Simulation summary

When MoTaO₄ (space group Cmmm) is calculated with r²SCAN+U, the density is 7.87 g/cc and the decomposition energy ΔEd (compound minus competing phases) is 30 meV atom⁻¹.